Sn3PbSeS3 (space group Immm); SevenNet-l3i5 (machine-learned potential); E<sub>form</sub> -0.4 eV atom⁻¹
Ta<sub>5</sub>NbN<sub>6</sub> (space group Imm2), -0.8% (001) biaxial strain; DFT (PBE); DOS near E<sub>F</sub> (about ±0.4 eV) 0.117 states/eV per atom; E<sub>strained</sub> − E<sub>unstrained</sub> 2.993 meV per atom; average in-plane stress (tensile positive) -5.128 GPa
HfNb<sub>4</sub>C<sub>2</sub>N<sub>3</sub> (space group R3m); PET-OMat-S (machine-learned potential); C44 162.2 GPa; Poisson's ratio (Voigt–Reuss–Hill average) 0.293; longitudinal wave velocity of the polycrystalline aggregate 7.009 km s⁻¹; transverse elastic wave velocity in the polycrystal 3.790 km s⁻¹; θ<sub>D</sub> from elastic constants 559.4 K
Sr<sub>2</sub>Ni<sub>2</sub>Zn<sub>5</sub>F<sub>18</sub> (space group P-1); DFT (r2SCAN); magnetic moment 0.1 μB/atom